First-principles data

According to r2SCAN with the gap of HSE06, with independent particles, Tl2Pt2O7 (No. 227) has a k (film, λ = 365 nm) of 0.53 and a film refractive index at 365 nm of 4.00.
At the r2SCAN, with independent particles level, G-phase Ta6Fe16Si7 shows a k (film, λ = 365 nm) of 2.89 and a film refractive index at 365 nm of 2.53.
At the r2SCAN with the gap of HSE06, with independent particles level, cubic cobalt(II,III) oxide shows a k (film, λ = 365 nm) of 0.40 and a film refractive index at 365 nm of 3.60.
According to r2SCAN+U with the gap of HSE06, with independent particles, Gd2MoO6 (C2/c) has a k (film, λ = 365 nm) of 0.00 and a film refractive index at 365 nm of 2.38.
According to r2SCAN+rVV10, with independent particles, Au2GeTe2Se (No. 44) has a k (film, λ = 365 nm) of 1.73 and a film refractive index at 365 nm of 2.82.
According to r2SCAN, with independent particles, HfZr2Ni (No. 63) has a k (film, λ = 365 nm) of 2.81 and a film refractive index at 365 nm of 2.22.
According to r2SCAN, with independent particles, Sc6SbSe4 (C2/m) has a k (film, λ = 365 nm) of 1.59 and a film refractive index at 365 nm of 2.23.
At the r2SCAN, with independent particles level, Pt2Cu (No. 164) shows a k (film, λ = 365 nm) of 2.82 and a film refractive index at 365 nm of 1.54.
According to r2SCAN, with independent particles, Tm5Hg2Te2 (No. 64) has a k (film, λ = 365 nm) of 1.43 and a film refractive index at 365 nm of 2.40.
According to r2SCAN, with independent particles, Zr2Fe3Ni4 (No. 12) has a k (film, λ = 365 nm) of 3.13 and a film refractive index at 365 nm of 2.63.
At the r2SCAN with the gap of HSE06, with independent particles level, V5S8 (C2/m) shows a k (film, λ = 365 nm) of 1.36 and a film refractive index at 365 nm of 3.16.
At the r2SCAN, with independent particles level, Mn3Pt7 (No. 12) shows a k (film, λ = 365 nm) of 3.40 and a film refractive index at 365 nm of 2.21.
According to r2SCAN with the gap of HSE06, with independent particles, Ag2MgSnS4 (No. 111) has a k (film, λ = 365 nm) of 0.42 and a film refractive index at 365 nm of 2.48.
At the r2SCAN, with independent particles level, Sc2Ni3B6 (No. 65) shows a k (film, λ = 365 nm) of 2.28 and a film refractive index at 365 nm of 2.23.
At the r2SCAN, with independent particles level, SrRh2Ge2 (No. 139) shows a k (film, λ = 365 nm) of 2.37 and a film refractive index at 365 nm of 2.06.
According to r2SCAN+rVV10 with the gap of HSE06, with independent particles, RbPbAsO4 (Pnma) has a k (film, λ = 365 nm) of 0.00 and a film refractive index at 365 nm of 2.00.
At the r2SCAN+rVV10, with independent particles level, KNd3Te4 (No. 166) shows a k (film, λ = 365 nm) of 0.96 and a film refractive index at 365 nm of 2.68.
According to r2SCAN, with independent particles, GdCuSb2 (No. 129) has a k (film, λ = 365 nm) of 2.82 and a film refractive index at 365 nm of 2.71.
According to r2SCAN, with independent particles, V12O29 (C2/m) has a k (film, λ = 365 nm) of 0.71 and a film refractive index at 365 nm of 2.78.
At the r2SCAN, with independent particles level, V6Ni16Si7 (No. 225) shows a k (film, λ = 365 nm) of 2.82 and a film refractive index at 365 nm of 2.19.
At the r2SCAN, with independent particles level, CaPr2In3 (No. 123) shows a k (film, λ = 365 nm) of 2.87 and a film refractive index at 365 nm of 1.55.
According to r2SCAN, with independent particles, CrP2Se6 (No. 146) has a k (film, λ = 365 nm) of 1.26 and a film refractive index at 365 nm of 3.10.
At the r2SCAN+rVV10, with independent particles level, La5Te4Br (No. 166) shows a k (film, λ = 365 nm) of 0.45 and a film refractive index at 365 nm of 2.27.
According to r2SCAN+rVV10, with independent particles, Sr2Rh7P6 (No. 113) has a k (film, λ = 365 nm) of 2.33 and a film refractive index at 365 nm of 2.18.
According to r2SCAN, with independent particles, CuCrTiS4 (No. 74) has a k (film, λ = 365 nm) of 1.53 and a film refractive index at 365 nm of 2.89.
According to r2SCAN, with independent particles, AgCuSe3 (C2/c) has a k (film, λ = 365 nm) of 1.27 and a film refractive index at 365 nm of 2.46.
At the r2SCAN, with independent particles level, Hf2SnC MAX phase (P63/mmc) shows a k (film, λ = 365 nm) of 2.51 and a film refractive index at 365 nm of 2.51.
At the r2SCAN, with independent particles level, SmCuSb2 (No. 129) shows a k (film, λ = 365 nm) of 3.02 and a film refractive index at 365 nm of 2.66.
At the r2SCAN, with independent particles level, Co2NbGa (No. 216) shows a k (film, λ = 365 nm) of 2.99 and a film refractive index at 365 nm of 2.63.
At the r2SCAN with the gap of HSE06, with independent particles level, monoclinic bismuth chromite shows a k (film, λ = 365 nm) of 0.03 and a film refractive index at 365 nm of 2.84.
At the r2SCAN, with independent particles level, Os2TaAl (No. 225) shows a k (film, λ = 365 nm) of 3.10 and a film refractive index at 365 nm of 5.51.
At the r2SCAN, with independent particles level, NbCoAs (Pnma) shows a k (film, λ = 365 nm) of 2.69 and a film refractive index at 365 nm of 2.83.